Calculated properties

Crystal; Space group; System; Theory; Remark; Computed smallest valence-to-conduction band gap at the same k-point [eV]; measured
Ga1 P1; R-3m; at a pressure of 4 GPa; GGA-PBE; -; 1.348; Ga1 P1 (F-43m) at ambient pressure: smallest direct gap 2.78 eV (298 K, at zone centre)
NaI; Fm-3m; -1% biaxial strain in the (111) plane; PBE0; -; 5.448; unstrained NaI (Fm-3m): band gap 5.86 eV
Si2 Sn1; I-4m2; -2.25% isotropic strain within the (001) plane; HSE06@PBE; doubtful: the step to a band edge, which was taken from another method's bands, may not hold here; 0.858; -
Al2 Ga3 In1 Sb6; Cm; -; HSE06@PBE; -; 0.825; -
La2ScInO6; P21/c; +2.25% shear strain between [010] and [001]; PBE0; -; 5.753; -
O1 Se1 Zr1; F-43m; -; GGA-PBE; -; 1.314; -
Br1 P1 Si1; Ima2; +1% [001] uniaxial strain; HSE06@PBE; -; 1.931; -
ordered Al0.75In0.25P; P-43m; -; HSE; -; 2.446; -
HfZrO4; Pc; +3% biaxial strain in the (001) plane, other dimensions held; GGA-PBE; -; 3.803; -
ordered Ga0.5Al0.5Sb; Pmc2_1; +5.4% shear, axes [100] and [010]; GGA-PBE; -; 0.181; -
Pb6 S5 Te1; P3m1; -; GGA-PBEsol; -; 0.667; -
Al1 N1; -; -4.5% isotropic strain within the (11-20) plane; PBEsol0; -; 6.275; unstrained Al1 N1 (wurtzite, P63mc): band gap 6.2 eV (300 K, direct)